formula	system	method	remark	result
clean Al(111) single-crystal surface	ordered monolayer of the phosphonic acid C10H6F17O3P (R-PO(OH)2 → RPO3* + H2, R = 1H,1H,2H,2H-perfluorodecyl), 2.9 molecules per nm², 1 per cell	optB88-vdW on rev-vdW-DF2 geometries	not checked against measurements; a thicker slab binds a little more weakly	reaction energy per molecule relative to the uncoated surface and gas-phase molecules (negative = favorable) -4.65 eV
bare m-WO3(001) surface	ordered monolayer of the phosphonic acid C11H26NO3P (R-PO(OH)2 → RPO3H* + H*, R = 11-aminoundecyl, H* on a surface anion), 1.84 molecules per nm², 1 per cell	optB88-vdW on rev-vdW-DF2 geometries	not checked against measurements; protons moved, so the layer isn't quite the equation's product	reaction energy per molecule relative to the uncoated surface and gas-phase molecules (negative = favorable) -3.31 eV
hydroxylated wurtzite ZnO(0001), with 5.6 bridging OH per nm²	ordered monolayer of the aminosilane C14H16F17NSi (O-H* + R-SiMe2(NMe2) → O-SiMe2R* + HNMe2, R = 1H,1H,2H,2H-perfluorodecyl), 2.22 molecules per nm², 2 per cell	optB88-vdW on rev-vdW-DF2 geometries	not checked against measurements; the polar slab has an unscreened field	reaction energy per molecule relative to the uncoated surface and gas-phase molecules (negative = favorable) -1.95 eV
bare tetragonal SrTiO3(001), SrO-ended	ordered monolayer of the carboxylic acid C13H26O2 (R-COOH → RCOO* + H*, R = dodecyl, H* on a surface anion), 4.95 molecules per nm², 3 per cell	rev-vdW-DF2	not checked against measurements; includes a rearrangement of the surface	reaction energy per molecule relative to the uncoated surface and gas-phase molecules (negative = favorable) -2.91 eV; reaction energy per unit area relative to the uncoated surface and gas-phase molecules (negative = favorable) -14.4 eV/nm²
clean Ta(110) single-crystal surface	ordered monolayer of the sulfonic acid C10H5F17O3S (R-SO3H → RSO3* + ½ H2, R = 1H,1H,2H,2H-perfluorodecyl), 3.26 molecules per nm², 1 per cell	rev-vdW-DF2	not checked against measurements	reaction energy per molecule relative to the uncoated surface and gas-phase molecules (negative = favorable) -3.23 eV; reaction energy per unit area relative to the uncoated surface and gas-phase molecules (negative = favorable) -10.5 eV/nm²; work function of the unfunctionalized surface 5.00 eV
clean Pt(111) single-crystal surface	ordered monolayer of the carboxylic acid C7HF5O2 (R-COOH → RCOO* + ½ H2, R = pentafluorophenyl), 3.75 molecules per nm², 2 per cell	optB88-vdW on rev-vdW-DF2 geometries	not checked against measurements	reaction energy per molecule relative to the uncoated surface and gas-phase molecules (negative = favorable) -0.97 eV
clean Ir(111) single-crystal surface	ordered monolayer of the carboxylic acid C9H18O2 (R-COOH → RCOO* + ½ H2, R = octyl), 3.93 molecules per nm², 1 per cell	BEEF-vdW on rev-vdW-DF2 geometries	not checked against measurements; a thicker slab probably binds a little more strongly	reaction energy per molecule relative to the uncoated surface and gas-phase molecules (negative = favorable) -1.00 eV
bare Co(0001)	ordered monolayer of the carboxylic acid C12H24O3 (R-COOH → RCOO* + ½ H2, R = 11-hydroxyundecyl), 3.81 molecules per nm², 1 per cell	rev-vdW-DF2	not checked against measurements	reaction energy per molecule relative to the uncoated surface and gas-phase molecules (negative = favorable) -1.92 eV; reaction energy per unit area relative to the uncoated surface and gas-phase molecules (negative = favorable) -7.3 eV/nm²; work function of the unfunctionalized surface 5.22 eV